First-principles data

bare Cu(111), one impact of a neutral 5 eV H atom, incident along the normal, on a line that passes 0.71 Å from Cu at the top and 1.90 Å from Cu at the top, slab at 0 K
functional: r²SCAN molecular dynamics
remark: not checked against measurements; one trajectory, not a mean; leaves out the loss to the electrons, which may be larger
θ_out of reflected H w.r.t. the surface normal: 26 °
deflection angle of the reflected H from its incoming direction: 154 °